Calculated properties

formula; space group; system; method; result
Zr2Ni2InBi; I-42d; temperature: 300; Boltzmann equation in PET-MAD, on a structure that the potential relaxed and DFT didn't; "Tr(κ_L)/3 at 300 K (BTE, ML interatomic potential) 8.06 W/m-K; lattice thermal conductivity along the most conductive direction at 300 K from the Boltzmann transport equation with a machine-learned potential 8.67 W/m-K; LTC in the most thermally resistive direction at 300 K from the phonon Boltzmann equation with MLIP force constants 6.85 W/m-K; ratio of maximum to minimum directional lattice thermal conductivity at 300 K from the Boltzmann transport equation with a machine learning interatomic potential 1.26; κ_L,avg (300 K, isotopically pure, BTE, MLIP) 8.16 W/m-K; mean frequency-normalised phonon linewidth at 300 K from MLIP-based Boltzmann transport 0.80 %"
HfZr2O6; Imma; -; DFT-r2SCAN; net magnetization 0.0 μ_B/atom
Rh2Pt; Immm; start: PBEsol; G0W0@PBEsol; "G0W0/PBEsol hot-electron lifetime at 2 eV 3.7 fs; electron IMFP at 2 eV from PBEsol-based G0W0 4.6 nm; inelastic lifetime τ of 2 eV holes from PBEsol-based G0W0 2.6 fs; hot-hole inelastic scattering length at 2 eV by G0W0 starting from PBEsol 1.2 nm; electron IMFP at 5 eV from PBEsol-based G0W0 2.4 nm"
La3ZnZrSe7; P63; -; DFT-r2SCAN; formation energy per atom -1.9 eV per atom